Compound  System  Functional  Remark  Result
Mg-doped rutile TiO₂ with 1 Mg replacing Ti and 2 interstitial H per 8 formula units  clamped single-domain crystal at 0 K, lowest-energy atomic arrangement found, optimized at zero stress, space group Cm, referred to ideal rutile axes a ≤ b  PBEsol  the same calculation in r2SCAN+rVV10 missed its lab check; undoped rutile TiO2 comes out much too soft  large-signal ε_r (E ∥ c, ±1 MV/cm) 101; c-axis induced polarization at E = 1 MV/cm 8.87 μC cm⁻²; stored energy density at 1 MV/cm along the c axis 4.39 J/cm³
Ga-doped rutile TiO₂ with 1 Ga replacing Ti and 1 interstitial H per 8 formula units  lowest-energy configuration found, relaxed to zero stress, space group P1, ideal rutile axes with a ≤ b, single domain at 0 K and constant strain  LDA  the same calculation in r2SCAN+rVV10 missed its lab check; undoped rutile TiO2 comes out much too soft  ΔD/(ε_0 ΔE) along b between E = ±1 MV/cm 108; change in b-axis polarization from 0 to 1 MV/cm, for the stiffer sign of the field 9.00 μC cm⁻²; W_st (1 MV/cm, E ∥ b, stiffer sense) 4.24 J/cm³; induced polarisation along the b axis at 1 MV/cm (softer polarity) 9.94 μC cm⁻²; energy stored per unit volume in a 1 MV/cm field along the softer of the ±b directions 4.85 J/cm³
oxygen-deficient Al-doped rutile TiO₂ (2 Ti-site Al and 1 O vacancy in 16 f.u.)  most stable configuration found, pseudomorphic (110) film on IrO₂, Cm symmetry, parent rutile axes a ≤ b, monodomain, 0 K, fixed strain  PBEsol  the same calculation in r2SCAN+rVV10 missed its lab check; the rutile cell can't hold a distortion that may lower it; for one orientation of the dopants; the cell is polar, so this may be a frozen ferroelectric's response; undoped rutile TiO2 comes out much too soft  effective out-of-plane k value over ±1 MV/cm 48.7; through-thickness polarization induced by a 1 MV/cm field (polarity with the weaker response) 4.18 μC cm⁻²; out-of-plane energy storage density at 1 MV/cm (stiffer polarity) 2.06 J/cm³
SrTiO₃-based perovskite alloy with 1 La on the Sr sublattice and 1 Al on the Ti sublattice per 4 formula units  0% biaxially strained (001) film, most favorable arrangement found, P1 structure, a ≤ b in the pseudocubic setting, single-domain fixed-strain response at 0 K  r2SCAN+rVV10 with PBEsol's Born charges and ε∞  this method missed its lab check; for one orientation of the dopants; the cell is polar, so this may be a frozen ferroelectric's response; omits the quantum motion that keeps real SrTiO3 non-polar  effective out-of-plane k value over ±1 MV/cm 60.0; through-thickness polarization induced by a 1 MV/cm field (polarity with the weaker response) 5.18 μC cm⁻²; out-of-plane energy storage density at 1 MV/cm (stiffer polarity) 2.57 J/cm³
layered Ruddlesden-Popper perovskite Sr₃Zr₂O₇  (001) film at -2% biaxial strain, space group Cmc21, the ideal Ruddlesden-Popper cell's axes a ≤ b, single domain at 0 K and fixed strain  LDA  not checked against measurements  effective out-of-plane k value over ±1 MV/cm 19.2; out-of-plane induced polarization at 1 MV/cm 1.62 μC cm⁻²; stored energy density at an out-of-plane field of 1 MV/cm 0.81 J/cm³
TiO₂ in the rutile structure  monodomain epitaxial (001) film, misfit strain -0.5%, P42/mnm symmetry, a ≤ b in the ideal rutile setting, at 0 K and constant strain  LDA  the same calculation in r2SCAN+rVV10 missed its lab check; undoped rutile TiO2 comes out much too soft  effective out-of-plane k value over ±1 MV/cm 248; out-of-plane induced polarization at 1 MV/cm 21.87 μC cm⁻²; stored energy density at an out-of-plane field of 1 MV/cm 10.06 J/cm³
perovskite SrTiO3 with 4 Ca for Sr in 8 formula units  one quasi-random cell, (001) film clamped to the lattice of SrVO3, space group Pm, pseudocubic axes a ≤ b, single domain at 0 K and fixed strain  PBEsol  the same calculation in r2SCAN+rVV10 missed its lab check; the perovskite cell's tilts and polarity may come from its cation order; for one orientation of the dopants; the cell is polar, so this may be a frozen ferroelectric's response; omits the quantum motion that keeps real SrTiO3 non-polar  effective out-of-plane k value over ±1 MV/cm 52.8; through-thickness polarization induced by a 1 MV/cm field (polarity with the weaker response) 3.94 μC cm⁻²; out-of-plane energy storage density at 1 MV/cm (stiffer polarity) 1.88 J/cm³
oxygen-deficient Nd-doped rutile TiO₂ (2 Ti-site Nd and 1 O vacancy in 8 f.u.)  lowest-energy configuration found, relaxed to zero stress, space group P1, ideal rutile axes with a ≤ b, single domain at 0 K and constant strain  LDA  the same calculation in r2SCAN+rVV10 missed its lab check; the rutile cell is partly reconstructed; undoped rutile TiO2 comes out much too soft  large-signal ε_r (E ∥ c, ±1 MV/cm) 30.4; field-induced polarisation along c at 1 MV/cm, stiffer sense 2.57 μC cm⁻²; stored energy density U for a 1 MV/cm field in the less polarizable sense of the c axis 1.27 J/cm³; induced polarization P_ind at E = 1 MV/cm (along c, softer polarity) 2.64 μC cm⁻²; dielectric energy storage density at 1 MV/cm along the more polarizable of the +c and −c directions 1.32 J/cm³